DFT results

* Mg-substituted 4H-SiC (P63mc, 2.78% of Si atoms replaced, dopant density 1.3×10²¹ cm⁻³), neutral dopants periodically arranged on quasi-cubic sites (4 C neighbors, symmetry 3m), undoped lattice constants from r2SCAN, SOC omitted: LAK on r2SCAN geometries (remark: not checked against measurements; another form is close in energy, and other methods may prefer it) host-core-aligned shift of the conduction band minimum (CBM) with doping 0.058 eV, unfolded spectral weight of the conduction band minimum 98 %, percentage contribution of magnesium to the conduction band minimum (CBM) 0.5 %, conduction band edge spin splitting (minority minus majority) -0.001 eV